Computed values

[HSE06 on r²SCAN geometries] a-InGaZnO4 cooled at a rate of 270 × 10¹² K/s, H atom (neighbours Zn at 1.66 Å (which has 4 O), In at 1.93 Å (5 O); nearest O at 2.39 and 2.48 Å) at an O vacancy with one H 3.0 Å away (charge -1; as H on metal; the missing O was bonded to 1 In, 1 Ga and 1 Zn; the metals nearest to the vacant site are Zn at 1.6 Å, In at 2.0 Å, Ga at 2.5 Å, Zn at 3.1 Å and Zn at 3.5 Å) (remark: such values missed their lab check, which had only other elements; a learned potential made the glass; it may ionize in a larger cell; metals trap two of the electrons, and in HSE06 such forms are almost never as stable as charge +1; includes a lasting rearrangement of the glass): ²H quadrupole coupling constant C_Q = -0.041 MHz, EFG tensor asymmetry = 0.62